Formula; Space group; Theory; Remark; Formation energy [eV per atom]
TiSnTaSe₆; P3m1, trigonal; LDA; doubtful: it includes the strain energy of another functional's geometry; -0.7
IrAu₇; Fm3̄m, cubic; optB88-vdW; -; 0.2
Hf4IrRh3As4; P-43m; PET-OMAD-S+D3(BJ) (machine-learned potential); -; -0.9
MgTiF₆ (magnesium hexafluorotitanate); Fm3̄m, cubic; HSE06; doubtful: it includes the strain energy of another functional's geometry; -3.7